Computed values

formula, case, method, remark, equilibrium charge state for E_F = E_VBM of a-InGa3Zn2O8 [e], stable charge state at the CBM of amorphous InGa3Zn2O8 [e]
"near-interfacial V_O defect with one N atom added, a-Al2O3 on a-InGa3Zn2O8", 1.2 Å from interface 1 on the amorphous Al2O3 side, HSE06, one site in one model; shallow levels aren't counted; includes a wider rearrangement of the stack; a charge that is stable in HSE06 wasn't tried in r2SCAN, 3, -1
"near-interfacial V_O defect with one N atom added, a-HfO2 on a-InGa3Zn2O8", 0.1 Å from interface 2 on the amorphous HfO2 side, HSE06, one site in one model; shallow levels aren't counted; includes a wider rearrangement of the stack; its depth differs with its charge, 4, -1